* Nb3S4 in P63/m, V substituting for Nb, 1 in 12: r2SCAN meta-GGA lattice constant a 9.610 Å, lattice constant c 3.382 Å, mean distance from the doped site to its 8 nearest neighbours 2.556 Å, change in volume per atom -1.078 %
* Ca2CoSi2O7 in P-421m, #113, In-on-Co substitution, 1 in 4: r2SCAN meta-GGA lattice constant a 7.921 Å, lattice constant c 5.017 Å, mean distance from the doped site to its 4 nearest neighbours 2.191 Å, change in volume per atom 3.017 %
* In6GaAs6Sb in P1, #1: r2SCAN meta-GGA lattice constant a 4.320 Å, lattice constant b 9.668 Å, lattice constant c 10.58 Å
* NaHgPO4 in Cmcm, #63, As-on-O substitution (site 2 of 2), 1 in 16: r2SCAN meta-GGA lattice constant a 5.966 Å, lattice constant b 9.385 Å, lattice constant c 6.871 Å, mean distance from the doped site to its nearest neighbour 2.267 Å, change in volume per atom 7.880 %